Simulation summary

We ran PBEsol ΔSCF on r2SCAN+rVV10 geometries on a surface Hf atom (bonded to 6 O, and to C of the adsorbate; 1.2 Å below the adsorbate-free surface's top heavy atom) beside intact adsorbed HfCp(NMe2)3 on surface-hydroxylated m-HfO2(001) (7.6 OH_br/nm²) (at a coverage of 0.95/nm²) (remark: its lab check passed, but had no case like this; partly dissociated, with a bond stretched by over 18%; at best metastable, as a reacted form is lower; less sure for a transition metal in a compound) and found that its XPS chemical shift of Hf 4f7/2 from the substrate component is -0.30 eV.